{"compound": "Zn0.67Mg0.33O (wurtzite), Si content 4.17% of cation sites, compensating cation vacancies 4.17% of cation sites", "system": "stress-free, one quasi-random Zn28Mg16Si2O48 cell", "method": "HSE06 on r²SCAN+rVV10 geometries", "remark": "this method missed its lab check", "calculated bandgap energy (counting any defect levels) [eV]": 3.0}
{"compound": "monoclinic (P21/c) Hf0.5Zr0.5O2 with Pr on 12.5% of the cation sites and compensating vacancies on 3.12% of the O sites", "system": "stress-free, one quasi-random Hf14Zr14Pr4O62 cell", "method": "HSE", "remark": "not checked against measurements; 4f levels left out", "calculated bandgap energy (counting any defect levels) [eV]": 5.2}
{"compound": "Mg-Sn co-doped h-BN-like AlN (25% Mg, 25% Sn of cation sites), constrained to be planar", "system": "stress-free, one quasi-random Al24Mg12Sn12N48 cell", "method": "DFT-LDA", "remark": "the same calculation in HSE06 missed its lab check", "calculated bandgap energy (counting any defect levels) [eV]": 0.8}
{"compound": "an antiparallel bilayer of WGe2N4 in AbBcBbA CbBaBbC stacking", "system": "sites lettered from the bottom, anions in capitals", "method": "rev-vdW-DF2 with spin-orbit coupling", "remark": "not checked against measurements", "calculated bandgap energy [eV]": 1.2}
{"compound": "polar orthorhombic (Pca21) HfO2 with Y on 6.25% of the cation sites and compensating vacancies on 1.56% of the O sites", "system": "(111) film at -3% biaxial strain, one quasi-random Hf30Y2O63 cell, uniform polarization reversal through the tetragonal structure", "method": "HSE06 on r²SCAN+rVV10 geometries", "calculated bandgap energy (at the transition state) [eV]": 5.3}
{"compound": "monolayer PbSnS2 in the SnS structure, Sn and S on top, Pb and S at the bottom", "system": "relaxed from a polar start", "method": "HSE06 on r²SCAN+rVV10 geometries", "remark": "not checked against measurements", "calculated bandgap energy [eV]": 2.1}
{"compound": "layered hexagonal (held flat) AlN with Zn on 16.7% of the cation sites and Ti on 16.7% of the cation sites", "system": "clamped to the wurtzite phase's (0001) plane at +2% biaxial strain, one quasi-random Al32Zn8Ti8N48 cell", "method": "GGA-PBEsol", "remark": "the same calculation in HSE06 missed its lab check", "calculated bandgap energy (counting any defect levels) [eV]": 0.2}
{"compound": "layered hexagonal (held flat) AlN with Sb on 4.17% of the cation sites", "system": "stress-free, one quasi-random Al46Sb2N48 cell", "method": "HSE06 on r²SCAN+rVV10 geometries", "remark": "this method missed its lab check", "calculated bandgap energy (counting any defect levels) [eV]": 2.3}
{"compound": "layered-hexagonal Al0.75Sc0.25N (constrained flat) with O at a 6.25% anion-site fraction and cation vacancies at a 2.08% cation-site fraction for charge balance", "system": "clamped to the wurtzite phase's (0001) plane at +1% biaxial strain, one quasi-random Al35Sc12N45O3 cell", "method": "r²SCAN+rVV10", "remark": "the same calculation in HSE06 missed its lab check", "calculated bandgap energy (counting any defect levels) [eV]": 2.3}
{"compound": "ZnO (wurtzite), Sn content 4.17% of cation sites, compensating cation vacancies 4.17% of cation sites", "system": "stress-free, one quasi-random Zn44Sn2O48 cell, uniform polarization reversal through the layered hexagonal structure", "method": "HSE06 on r²SCAN+rVV10 geometries", "calculated bandgap energy (at the transition state) [eV]": 2.6}
{"compound": "perovskite (SrHfO3)_8 cell with 1 O missing and In occupying 2 of the Hf positions", "system": "lowest arrangement found, stress-free, space group Pm", "method": "HSE06 on r²SCAN+rVV10 geometries", "remark": "not checked against measurements", "calculated bandgap energy [eV]": 3.7}
{"compound": "monoclinic HfO2, space group P21/c, with Y on 6.25% and Mo on 3.12% of cation sites", "system": "stress-free, one quasi-random Hf29Y2MoO64 cell", "method": "HSE", "remark": "not checked against measurements", "calculated bandgap energy (counting any defect levels) [eV]": 3.2}
{"compound": "1L-GaS on polar 1L-CuBiP2S6", "system": "√3×√3 on 1×1 cells, rotated by 30°, the polar layer strained to fit, the polar layer's dipole towards GaS, which lies on its side with the Cu", "method": "HSE06 on r²SCAN+rVV10 geometries", "remark": "not checked against measurements", "calculated bandgap energy [eV]": 2.8}
{"compound": "La-substituted Pbca HfO2 (antipolar orthorhombic), La/(all cations) = 6.25%, compensating O vacancy site fraction = 1.56%", "system": "clamped to the polar phase's (111) plane at +3% biaxial strain, in its own lowest orientation, one quasi-random Hf30La2O63 cell", "method": "DFT-LDA", "remark": "not checked against measurements", "calculated bandgap energy (counting any defect levels) [eV]": 4.0}
{"compound": "wurtzite Al0.67Sc0.33N co-doped with Zn (2.08% of cation sites) and Ti (2.08% of cation sites)", "system": "stress-free, one quasi-random Al30Sc16TiZnN48 cell", "method": "HSE06 on r²SCAN+rVV10 geometries", "remark": "this method missed its lab check", "calculated bandgap energy (counting any defect levels) [eV]": 4.0}
{"compound": "ZrO2 in the polar orthorhombic phase (space group Pca2_1, No. 29) with uncompensated V_O on 1.56% of O sites", "system": "(111) film at 0% biaxial strain, Zr32O63 cell, uniform polarization reversal with the polar and spacer layers swapping roles", "method": "HSE06 on r²SCAN+rVV10 geometries", "calculated bandgap energy (at the transition state) [eV]": 2.2}